crystal & space group & case & functional & remark & result & experiment \\
\hline
hexagonal Sr-Zn compound SrZn$_{5}$ & P6/mmm, no. 191 & - & WC & - & mean density of states in a window of roughly ±0.2 eV centred on E$_{F}$ 0.355 states/eV per atom & - \\
monoclinic MgPb$_{3}$S$_{2}$Se$_{2}$ & Cm, no. 8 & - & DFT (PBEsol) & - & D$_{calc}$ 7.201 g cm⁻³; average nearest-neighbor distance ⟨d$_{NN}$⟩ 2.787 Å; unit-cell parameter a 13.69 Å; unit-cell edge length b 4.118 Å; unit-cell edge length c 7.227 Å; cell angle beta (conventional cell) 100.8 degrees & - \\
monoclinic SnGeGaSb$_{3}$S$_{8}$ & Pm, no. 6 & - & PBE+D3(BJ) & - & volume 23.7 Å3/atom & - \\
tetragonal Lu-Fe-Ni-Al compound Lu$_{12}$FeNi$_{2}$Al$_{2}$ & I4/mmm, no. 139 & - & DFT (PBE) & - & maximum atom-resolved spin moment 0.020 μ_B & - \\
tetragonal Hf$_{3}$GeO$_{8}$ & P-4m2, no. 115 & - & DFT (PBE) & doubtful: it includes the strain energy of another functional's geometry & E$_{f}$ -2.81 eV atom⁻¹ & - \\
monoclinic Sn$_{2}$PbSi$_{5}$ (tin lead silicide) & Pm, no. 6 & under biaxial strain of +1.2% in the (001) plane & GFN1-xTB (tight binding) & - & total energy per atom referenced to zero strain 2.536 meV per atom; avg. in-plane stress (+ = tension) 1.323 GPa & - \\
cubic CuCo$_{2}$Te$_{4}$ (copper cobalt telluride) & Fd-3m, no. 227 & - & MACE-MPA-0 (machine-learned potential) & without LO-TO splitting & maximum zone-center phonon frequency (no LO-TO splitting) 248 cm^-1 & - \\
rhombohedral LiBiTi$_{2}$O$_{6}$ (lithium bismuth titanium oxide) & R3, no. 146 & under biaxial strain of -2% in the (0001) plane & DFT (r2SCAN) & - & theoretical electronic band gap 2.97 eV & - \\
rhombohedral ordered Cd$_{0.6}$Hg$_{0.4}$Te & R3m, no. 160 & under biaxial strain of +2% in the (100) plane & Stillinger-Weber (force field) & - & total energy per atom referenced to zero strain 6.115 meV per atom; avg. in-plane stress (+ = tension) 1.416 GPa & - \\
rhombohedral Nb$_{3}$CN & R3m, no. 160 & - & DFT (PBE) & - & mean density of states in a window of roughly ±0.2 eV centred on E$_{F}$ 0.544 states/eV per atom & - \\
Cs3VO4 & I-42m & - & DFT (PBEsol) & - & volume 24.8 Å3/atom & - \\
hexagonal La$_{2}$O$_{3}$ (lanthanum oxide) & P6/mmm, no. 191 & under biaxial strain of +1% in the (0001) plane & DFT (PBEsol) & - & out-of-plane strain ε$_{⊥}$ for the (0001) orientation -0.391 % & - \\
CdHgH3F & Amm2 & - & PBE+D3(BJ) & without LO-TO splitting & maximum zone-center phonon frequency (no LO-TO splitting) 1889 cm^-1 & - \\
CaMgF4 & Cmc21 & at 8 GPa & DFT (PBE) & - & theoretical electronic band gap 7.11 eV & - \\
RbCl & Pm-3m & -0.5% biaxial strain in the (110) plane & PET-OMat-S (machine-learned potential) & - & total energy per atom referenced to zero strain 0.146 meV per atom; avg. in-plane stress (+ = tension) -0.148 GPa & - \\
cubic Ca$_{2}$HfZrO$_{6}$ (calcium hafnium zirconium oxide) & Fm-3m, no. 225 & P = 3 GPa & HSE06@PBE & - & theoretical electronic band gap 5.42 eV & - \\
tetragonal PtNi$_{3}$Si$_{4}$ (platinum nickel silicide) & P4mm, no. 99 & - & DFT (r2SCAN) & - & mean density of states in a window of roughly ±0.2 eV centred on E$_{F}$ 0.287 states/eV per atom & - \\
orthorhombic Pb$_{2}$ZrGeO$_{6}$ & Amm2, no. 38 & under biaxial strain of -3.6% in the (100) plane & PET-MAD-S 1.6 (machine-learned potential) & - & volume 13.1 Å3/atom & - \\
rhombohedral LaAlO3 & R-3c & - & DFT (PBEsol) & - & E$_{f}$ -3.45 eV atom⁻¹ & formation enthalpy = -3588 kJ/mol for La2Al2O6, or -3.7185 eV/atom (298 K) \\
NaLuS2 & R-3m & +1.5% uniaxial strain along [1-100] & DFT (PBE) & - & theoretical electronic band gap 2.41 eV & - \\
WSSe & - & isolated sheet, uniaxial strain ε$_{yy}$ = +1%, y in-plane and ⊥ shortest lattice vector & DFT (PBEsol) & - & ionization energy 5.39 eV & - \\
monoclinic HfGe$_{2}$Si$_{3}$N$_{8}$ & C2, no. 5 & - & DFT (r2SCAN) & - & volume 10.9 Å3/atom & - \\
rhombohedral Ag$_{3}$CuCl$_{4}$ (silver copper chloride) & R-3m, no. 166 & - & DFT (LDA) & - & E$_{f}$ -0.50 eV atom⁻¹ & - \\
cubic Li-Pd-In compound Li$_{2}$PdIn & F-43m, no. 216 & same cell size and shape as Li$_{2}$PdAl & DFT (PBEsol) & - & average nearest-neighbor distance ⟨d$_{NN}$⟩ 2.613 Å; mean In-site bond distance (CN = 8) 2.613 Å & - \\